{"compound": "diamond cubic Si", "space_group": "Fd-3m", "system": "Ir on Si's site, charge 0, spin 1/2, about C3v symmetry, nucleus: Si with 1 Ir at 2.34 Å and 3 Si at 2.35 Å, 2.34 Å from the atom with the most spin", "method": "HSE06", "remark": "the isotropic part lacks core polarization", "²⁹Si isotropic hf coupling (Axx + Ayy + Azz)/3 [MHz]": -66.0, "anisotropic part b of the silicon-29 hyperfine interaction (where A∥ = a + 2b) [MHz]": -21.8}
{"compound": "4H-SiC", "space_group": "P63mc", "system": "N on C's site next to a vacancy of Si, 4H polytype, charge -1, spin 1, on the hexagonal site of C and the quasi-cubic site of Si, about Cs symmetry, nucleus: Si with 4 C at 1.82 to 1.90 Å, 1.82 Å from the atom with the most spin, mean of 2 alike, the lower in isotropic coupling's size of 2 such", "method": "PBEsol on HSE06 geometries", "remark": "the isotropic part lacks core polarization", "²⁹Si isotropic hf coupling (Axx + Ayy + Azz)/3 [MHz]": 10.4, "anisotropic part b of the silicon-29 hyperfine interaction (where A∥ = a + 2b) [MHz]": 0.05}
{"compound": "α-quartz SiO2", "system": "As-Al pair (As_Si–Al_Si), charge -1, spin 1/2, about C1 symmetry, nucleus: Si with 4 O at 1.61 to 1.62 Å, 3.12 Å from the atom with the most spin", "method": "PBEsol on HSE06 geometries", "remark": "this charge is never the stable one; the isotropic part lacks core polarization", "²⁹Si isotropic hf coupling (Axx + Ayy + Azz)/3 [MHz]": 0.84, "anisotropic part b of the silicon-29 hyperfine interaction (where A∥ = a + 2b) [MHz]": -1.63}
{"compound": "β-Si3N4", "space_group": "P63/m", "system": "vacancy of N next to a vacancy of Si, charge 0, spin 1/2, on the N site with 3 Si at a mean 1.73 Å, about Cs symmetry, nucleus: Si with 4 N at 1.62 to 1.78 Å, 3.39 Å from the atom with the most spin, mean of 2 alike", "method": "PBEsol on HSE06 geometries", "remark": "the isotropic part lacks core polarization", "²⁹Si isotropic hf coupling (Axx + Ayy + Azz)/3 [MHz]": 5.21, "anisotropic part b of the silicon-29 hyperfine interaction (where A∥ = a + 2b) [MHz]": -0.44}